DFT results

Crystal & System & Method & Remark & Result \\
\hline
adsorbate-free Si(100) with buckled Si-Si dimers in a p(2×2) arrangement & I atom (in I3Ti; bonded to Ti, and to Si of the surface; one of 2 alike) of reacted TiI4 (split into I3Ti (on Si) and I (on Si)), at a coverage of 0.85/nm² & r2SCAN+rVV10 & other products may be lower & bond length I-Ti 3.03 Å; bond length I-Si (to the surface) 2.57 Å; height above the adsorbate-free surface's top heavy atom 2.1 Å \\
the reaction MoF5* + B* → MoF4* + BF* on Mo(110) precovered with 23.2 B per nm² & 1.12 nm² cell & harmonic transition-state theory on optB88-vdW//rev-vdW-DF2 & the same calculation in rev-vdW-DF2 missed its lab check on clean surfaces' barriers; an adsorbed state may be short-lived; a ligand has nearly left the adsorbed molecule; the barrier may be too high, as the path starts above the reactants' lowest state; only an estimate, as no saddle converged & log10 of the backward rate constant in s⁻¹ (300 °C, per site at unit coverages) -10.4 \\